{"compound": "monoclinic ordered Hf₀.₄Zr₀.₆C", "space_group": "C2/m, No. 12", "method": "r2SCAN+SOC", "remark": "doubtful: it includes the strain energy of another functional's geometry", "E_form [eV/atom]": -1.09}
{"compound": "monoclinic BiO₆Pb₂Sc", "space_group": "P2₁/c, No. 14", "method": "MACE-MPA-0 (machine-learned potential)", "V/N [Å³/atom]": 14.6}
{"compound": "HfV2O7", "space_group": "Pa-3", "system": "C substituting for O (next to 2 V), 1 in 28", "method": "HSE", "remark": "doubtful: two programs disagree under PBEsol", "max. atomic spin moment m_s [μ_B]": 0.993}
{"compound": "tetragonal B₄CO₄(110) surface", "space_group": "I4̄, No. 82", "system": "12.1 Å thin film", "method": "HSE", "EA [eV]": 2.25}
{"compound": "monoclinic BaGaSb₃Sn(010) surface", "space_group": "P2₁/m, No. 11", "system": "4.5 Å thin film", "method": "r²SCAN", "calculated direct band gap [eV]": 0.769}
{"compound": "orthorhombic AsAu₂RbS₄", "space_group": "I222, No. 23", "method": "HISS", "calculated energy band gap [eV]": 2.77}
{"compound": "triclinic Ag₂STe₂", "space_group": "P1̄, No. 2", "system": "Bi dopant on a Te site (BiTe) (next to 3 Ag and 1 Te), 1-in-12 replacement", "method": "r²SCAN", "ΔE_sub [eV]": 0.34}
{"compound": "hexagonal CuGaMg₃PdY₃", "space_group": "P6̄, No. 174", "method": "MACE-MPA-0 (machine-learned potential)", "B_0 [GPa]": 61}
{"compound": "rhombohedral AlCu₂Sc₄Zn(112̄0) surface", "space_group": "R3̄m, No. 166", "system": "11.6 Å thin film", "method": "HSE", "DOS near E_F (about ±0.2 eV) [states/eV per atom]": 0.579}
{"compound": "BiSbSeTe2", "space_group": "Cm", "system": "sheet, 2 layers", "method": "r2SCAN+rVV10", "remark": "doubtful", "ionisation energy [eV]": 5.72}
{"compound": "trigonal AuIn₂NiPd", "space_group": "P3m1, No. 156", "method": "SCAN+rVV10", "remark": "doubtful: it includes the strain energy of another functional's geometry", "E_form [eV/atom]": -0.32}
{"compound": "rhombohedral CrInO₂(112̄0) surface", "space_group": "R3̄m, No. 166", "system": "4.5 Å thin film", "method": "GGA-PBEsol", "γ_surf [J/m^2]": 1.56}
{"compound": "Sn2S3Se", "space_group": "P3m1", "system": "Te substituting for S (site 4 of 6), 1 in 18", "method": "MACE-MPA-0+D3(BJ) (machine-learned potential)", "ΔE_sub [eV]": 0.81}
{"compound": "orthorhombic Cd₅Se₅TeZn", "space_group": "Pmm2, No. 25", "system": "Tl dopant on a Cd site (TlCd) (site 5 of 5), 1-in-10 replacement", "method": "HSE", "calculated widest gap in the density of states around E_F [eV]": 0.440, "calculated occupied-unoccupied gap [eV]": 0.000}
{"compound": "monoclinic ordered Sn₀.₄Ge₀.₆", "space_group": "C2/c, No. 15", "system": "In dopant on a Sn site (InSn) (next to 4 Ge), 1-in-12 replacement", "method": "r²SCAN", "lattice parameter along the a axis [Å]": 6.014, "b lattice parameter [Å]": 30.51, "lattice parameter c [Å]": 4.239, "doped-site bond distance d_avg, averaged over the 4 nearest neighbours [Å]": 2.623, "change in cell volume per atom [%]": -0.106}
{"compound": "monoclinic Ni₂SSe₂Sn", "space_group": "C2/m, No. 12", "method": "GGA-PBEsol", "DOS near E_F (about ±0.4 eV) [states/eV per atom]": 0.541, "arithmetic mean of the Voigt and Reuss shear moduli [GPa]": 29.96, "E_VRH [GPa]": 78.62, "ω_max(Γ) of the simulation cell [1/cm]": 331.8, "formation energy referenced to the P3̄m1 phases of SnNi₂Se₃ and SnNi₂S₃ [meV per atom]": 5.992, "Hill-averaged Poisson ratio": 0.312}
{"compound": "rhombohedral BCl₂CsO₃Zn₂", "space_group": "R32, No. 155", "system": "neutral native B interstitial (Bᵢ), 36-site supercell, all Δμ = 0 relative to the elemental phases", "method": "GGA-PBEsol", "energy of formation [eV]": 3.32}
{"compound": "Ti3AuAl2", "space_group": "Cmmm", "system": "(100) surface, 5.8 Å film", "method": "GGA-PBEsol", "γ_surf [J/m^2]": 1.92}
{"compound": "monoclinic N₃NbSr₂", "space_group": "C2/c, No. 15", "method": "HSE", "E_form [eV/atom]": -1.12}
{"compound": "orthorhombic CoNiRu", "space_group": "Pmm2, No. 25", "method": "GGA-PBEsol", "V/N [Å³/atom]": 11.5}
{"compound": "orthorhombic Se₂TeZn₃", "space_group": "I2₁2₁2₁, No. 24", "method": "HSE", "remark": "doubtful: it includes the strain energy of another functional's geometry", "formation energy referenced to the P6422 phases of ZnTe and ZnSe [meV per atom]": 20.75}
{"compound": "MnNSiY", "system": "(100)-oriented film, slab thickness of about 7 Å, indexed in the ordered cell, Mn atoms nearest the surface replaced with Fe", "method": "PBEsol+DMFT", "long-time d-shell moment in the paramagnet (maximum over sites) [μ_B]": 1.274, "maximum instantaneous local moment of a d shell [μ_B]": 2.258, "mass enhancement m*/m": 3.417}
{"compound": "tetragonal Ag₄Cs₃F₁₂K", "space_group": "P422, No. 89", "method": "LAK", "remark": "doubtful: it includes the strain energy of another functional's geometry", "E_form [eV/atom]": -2.23}
{"compound": "orthorhombic Zn₃Zr₂(100) surface", "space_group": "Fdd2, No. 43", "system": "9.3 Å thin film", "method": "HSE12s", "calculated energy band gap [eV]": 0.00}